{"formula": "BiCu4In4Sb3", "sg": "P-43m, No. 215", "xc": "MACE-MPA-0 (machine-learned potential)", "energy of formation [eV per atom]": 0.03}
{"formula": "Cu3ScY2", "sg": "P4/mmm, No. 123", "xc": "r²SCAN+SOC", "energy of formation [eV per atom]": -0.25}
{"formula": "FeCrB8", "sg": "P2/m, No. 10", "xc": "DFT-LDA", "remark": "doubtful: it includes the strain energy of another functional's geometry", "energy of formation [eV per atom]": -0.29}
{"formula": "Cr2Cu2SrBaAs4", "sg": "C222, No. 21", "xc": "DFT (PBEsol)", "energy of formation [eV per atom]": -0.50}
{"formula": "ZnCaFr2I6", "sg": "P-3m1, No. 164", "xc": "AM05", "remark": "doubtful: it includes the strain energy of another functional's geometry", "energy of formation [eV per atom]": -1.30}
{"formula": "NiSc2As", "sg": "Amm2, No. 38", "xc": "r²SCAN+rVV10", "remark": "doubtful: it includes the strain energy of another functional's geometry", "energy of formation [eV per atom]": -1.02}
{"formula": "In2Cu2SO3", "sg": "Cm, No. 8", "xc": "DFT (PBEsol)", "energy of formation [eV per atom]": -0.90}
{"formula": "GaInZr4", "sg": "C2/m, No. 12", "xc": "HSE06 hybrid DFT", "energy of formation [eV per atom]": -0.36}
{"formula": "TiHfN2S", "sg": "I4mm, No. 107", "xc": "DFT (PBEsol)", "energy of formation [eV per atom]": -1.53}
{"formula": "Ti2GeO", "sg": "R3m, No. 160", "xc": "WC", "energy of formation [eV per atom]": -1.50}
{"formula": "Lu4N2TeSSe", "sg": "Cm, No. 8", "xc": "DFT (PBEsol)", "energy of formation [eV per atom]": -1.74}
{"formula": "B4P2BiSb", "sg": "P-4m2, No. 115", "xc": "MS0", "energy of formation [eV per atom]": 0.20}